{"formula": "Au₄Li₄Ge", "sg": "I4/mmm, No. 139", "xc": "MACE-MPA-0 (machine-learned potential)", "shear modulus (Hill average) [GPa]": 17.38, "Young's modulus (Hill average) [GPa]": 47.03, "elastic constant C11 [GPa]": 74.79, "elastic constant C12 [GPa]": 32.45, "elastic constant C13 [GPa]": 46.79, "elastic constant C33 [GPa]": 82.47}